Simulation summary

Calculations on the etch step (*N)2(*NH)SiF + CHF3(g) → (*N)2SiF2···*NH(CHF2) (CHF3 adding across the Si-N back bond (to *NH)) on β-Si3N4(0001) with 6.0 F and 6.0 NH per nm² (1.50 nm² cell) with r2SCAN+rVV10 (remark: charges from the smooth valence density) yield a net Bader charge on the atoms originating from the gas at the transition state of -0.34 e and a total Bader charge of the gas-derived atoms in the adsorbed product state of -0.54 e.

Calculations on the etch step (*O)3SiF + H2(g) → (*O)2SiHF + *OH (H2 breaking the Si-O back bond) on α-cristobalite SiO2(101) with 4.9 single silanols per nm² (1.63 nm² cell) with r2SCAN+rVV10 (remark: charges from the smooth valence density) yield a net Bader charge on the atoms originating from the gas at the transition state of -0.02 e and a total Bader charge of the gas-derived atoms in the adsorbed product state of 0.04 e.

With r2SCAN+rVV10, we obtain for the etch step *ZrF5 + HF(g) → *ZrF5-F + H (on 1 O) (HF splitting its H-F bond) on fluorinated monoclinic ZrO2(-111), with 18.0 F per nm² (periodic slab with a lateral area of 1.33 nm²) (remark: a surface atom is also pulled from its site; the surface is metastable, as it has a lower form; charges from the smooth valence density) a total Bader charge of the gas-derived atoms in the adsorbed product state of 0.09 e.

With r2SCAN+rVV10, we obtain for the etch step CH3Cl(g) → CH3 (on 1 O) + Cl (on 1 Mg) (CH3Cl breaking its C-Cl bond) on bare MgO(100) (1.41 nm² cell) (remark: charges from the smooth valence density) a net Bader charge on the atoms originating from the gas at the transition state of -0.39 e and a total Bader charge of the gas-derived atoms in the adsorbed product state of -0.40 e.

With r2SCAN+rVV10, we obtain for the etch step (*C)3Si(OH) + HCl(g) → (*C)2SiCl(OH) + *CH (HCl breaking the Si-C back bond) on OH-functionalized (0001) surface of 4H-SiC (one Si–OH bond per top Si atom) (periodic slab with a lateral area of 0.98 nm²) (remark: on the hexagonally stacked one of this polytype's two terraces; charges from the smooth valence density) a total Bader charge of the gas-derived atoms in the adsorbed product state of -0.85 e.

Calculations on the reaction H2 → H* + H* (dissociative adsorption) on clean a-InGaZnO4 slab (periodic cell with a 1.16 nm² cross section) with r2SCAN+rVV10 (remark: a product with both H on O may be much lower; one patch of a glass that a learned potential made; charges from the smooth valence density) yield a total Bader charge of the atoms that came from the gas (with the products adsorbed) of 0.30 e.